DFT results

According to r2SCAN+U shifted to the HSE06 gap, Mg$_{14}$MnTiO$_{16}$ (Pmmm) has a calculated onset–gap separation (E$_{onset}$ − E$_{gap}$) of 1.17 eV, an energy at which direct absorption first reaches 10 per micrometre of 2.83 eV, a direct absorption coefficient at 589 nm of 0.017 per μm and a maximum theoretical PV efficiency for a 0.5-micrometer-thick absorber (direct absorption only) of 2.3 %.